Computed values

r2SCAN meta-GGA run on dinickel trioxide (Ni2O3) [R-3c, #167] finished: modulus of rigidity = 87 GPa, tensile modulus = 232 GPa